Computed values

MgOPSm (R-3m) / PBEsol / magnetic moment per atom 1.2 Bohr magnetons per atom
CoV<sub>2</sub> (P-3m1) / r2SCAN (remark: doubtful) / magnetic moment per atom 0.4 Bohr magnetons per atom
Al<sub>8</sub>Fe<sub>4</sub>U (I4/mmm) / r2SCAN (remark: doubtful: the cell isn't fully relaxed) / magnetic moment per atom 0.3 Bohr magnetons per atom
S<sub>2</sub>Te<sub>4</sub>V<sub>3</sub> (P3m1), at the lattice parameters of Nb<sub>3</sub>S<sub>2</sub>Te<sub>4</sub> / r2SCAN+rVV10 / magnetic moment per atom 0.4 Bohr magnetons per atom